A sheet of BiSb3SeSTe4 was studied in LDA (remark: doubtful: it includes the strain energy of another functional's geometry), where its mixing energy relative to isostructural BiSb<sub>3</sub>Se<sub>2</sub>Te<sub>4</sub> and BiSb<sub>3</sub>S<sub>2</sub>Te<sub>4</sub> sheets equals 1.686 meV atom⁻¹.